Formula  Space group  System  Functional  Result  experimental value
barium copper oxide (BaCu2O2)  I4_1/amd  shear strain of +3% between the [100] and [001] directions  optB88-vdW  calculated smallest direct gap 1.485 eV  -
Cs-Na-Bi compound CsNa2Bi  Pmmn  uniaxial strain ∥ [010]: -1.5%  r2SCAN  calculated smallest direct gap 0.415 eV  -
CdSiP2 chalcopyrite  -  -  HSE06  calculated smallest direct gap 2.007 eV  smallest direct gap = 2.65 eV (298 K)
magnesium niobium sulfide (MgNb2S6)  C2/m  -  HSE06  calculated smallest direct gap 2.137 eV  -
Hg3PClI2  Pm  -  HSE06  calculated smallest direct gap 1.676 eV; directionally averaged hole effective mass (harmonic mean) 0.281 m₀  -
lead mercury zinc telluride (Pb4HgZnTe6)  P3m1  -  optB88-vdW  calculated smallest direct gap 0.494 eV  -
low-pressure Mg3BN3  -  -  HSEsol  calculated smallest direct gap 2.452 eV  -
ordered Sc0.5Al0.5N  P3m1  -  evGW0@r2SCAN  calculated smallest direct gap 4.901 eV  -
NbS2Cl2  C2/m  fixed NbSe2Cl2 cell  r2SCAN+rVV10  calculated smallest direct gap 1.619 eV  -
strontium bismuth scandium oxide (SrBi2Sc2O7)  R32  -  DD-r2SCANH  calculated smallest direct gap 6.125 eV  -
CsScGeBr6  P312  at a pressure of 2 GPa  DSH  calculated smallest direct gap 4.699 eV  -
PF3  Ama2  at a pressure of 1.5 GPa  PBEsol+D3(BJ)  calculated smallest direct gap 5.489 eV  -